| formula | space group | case | functional | remark | result |
|---|---|---|---|---|---|
| LiTaO3 (lithium tantalum oxide) | R3c | cleavage fracture on (01-12) planes, LiNbO3 prototype, cleavage through the 1.03 Å interlayer gap, complementary Li and O terminations | PBEsol on rescaled r2SCAN geometries | not checked against measurements | maximum traction under rigid separation (estimated at the r2SCAN peak-traction opening) 24.1 GPa |
| wurtzite AlN with Zr on 6.25% of the cation sites and compensating vacancies on 2.08% of the cation sites | - | (0001) film at +3% biaxial strain, one quasi-random Al44Zr3N48 cell, lowest unconstrained path found for polarization reversal in 48 formula units | DFT-PBEsol | not checked against measurements | ferroelectric switching barrier 56.1 meV per formula unit |
| perovskite CaTiO3 with 1 Na for Ca and 1 Ta for Ti in 8 formula units | - | one quasi-random cell, stress-free, space group P1, pseudocubic axes a ≤ b ≤ c, single domain at 0 K and fixed strain | DFT-PBEsol | the same calculation in r2SCAN+rVV10 missed its lab check; the perovskite cell's tilts and polarity may come from its cation order; seems to include a switch that may be irreversible; the cell is polar, so this may be a frozen ferroelectric's response; r2SCAN+rVV10 overestimates undoped CaTiO3's permittivity | large-signal permittivity along b over ±1 MV/cm 165; induced dipole moment per unit volume along b at 1 MV/cm (dielectrically stiffer sense) 11.49 μC/cm²; b-axis energy storage density (ESD) at 1 MV/cm in the stiffer sense 4.36 J/cm³; change in polarization on applying 1 MV/cm along the softer of the ±b directions 17.50 μC/cm²; energy storage density at 1 MV/cm along b, in the softer direction 4.58 J/cm³ |
| amorphous In-Ga oxide (In:Ga = 1:2) | - | O atom (neighbours Ga at 1.94 Å (which has 6 O), In at 2.19 Å (5 O), In at 2.22 Å (6 O), In at 2.27 Å (6 O); 2.46 Å from the defect) at interstitial H (charge -1; as H on metal; nearest metals In at 1.7 Å, In at 2.3 Å, Ga at 3.0 Å, In at 3.1 Å and Ga at 3.1 Å) | DFT-r2SCAN | such values missed their lab check; a learned potential made the glass; usually not the lowest form at this charge | C_Q(¹⁷O) -2.68 MHz; quadrupolar asymmetry 0.34 |